First-principles data

HSE06 hybrid DFT run on CoMnB₂ (Pmc2₁) (remark: doubtful: it relaxed to a cell whose proportions differ from the given one's by over 8%) finished: average DOS within approximately ±0.2 eV of the Fermi level = 0.219 states/eV per atom, spin polarisation near the Fermi level = 14.52 %, largest on-site spin moment = 3.460 μ_B
mBJ run on Li3N (P6/mmm) finished: optical absorption threshold at 10 per micron = 3.170 eV, optical reflectivity at a wavelength of 589 nm = 13.26 %, refractive index n (λ = 589 nm) = 2.145, k (589 nm) = 0.000, refractive index n (λ = 193 nm) = 1.101, k (193 nm) = 0.418 [measured: refractive index 2.12 (at 589 nm, only one index listed)]
r2SCAN meta-GGA run on RhMn₃Ti₄ (P4/mmm), -4.5% strain along [110], no Poisson relaxation finished: uniaxial stress σ (positive in tension) = -15.34 GPa
DFT (PBEsol) run on Ba₄O₃ (R3̄m), under 4 GPa pressure finished: calculated band-gap energy = 0.00 eV
HSE06 hybrid DFT run on dipotassium pentaselenide (C2/m), under 1 GPa pressure finished: calculated band-gap energy = 1.50 eV
DFT (PBEsol) run on Ta₂AuCuAg₄Te₈ (I4̄m2) finished: cell volume per atom = 29.9 Å3/atom
r2SCAN meta-GGA run on ordered SnS₀.₂Te₀.₈ (R3̄m), biaxial ε_∥ = +2%, (101̄0) plane finished: unit-cell parameter a = 4.396 angstrom, c-axis length = 55.07 angstrom, density = 6.030 g/cm^3, average nearest-neighbour interatomic distance = 3.100 angstrom, minimum distance from S to its nearest neighbors = 2.926 angstrom, distance from sulfur to the furthest atom in its first coordination sphere = 3.019 angstrom
PBE0 run on Ta2CoIrSi2 (P-4m2) finished: calculated band-gap energy = 2.25 eV